Calculated properties

Task: estimate the DFT (r2SCAN) result for h-MgO [P63/mmc] (B4-type starting model) (remark: doubtful: it includes the strain energy of another functional's geometry).
Answer: total energy with respect to the P63/mmc structure -0.12 meV atom⁻¹